Calculated properties

RuO4 adsorbed on amorphous Al2O3 with 7.2 OH per nm² (coverage 0.90 per nm², intact) was studied in RPA+rSE@PBEsol//r²SCAN+rVV10 (remark: not checked against measurements; one small patch, and a learned potential made the glass; the surface is metastable, as it has a lower form), where its adsorption energy E_ads (negative = exothermic) equals -0.90 eV.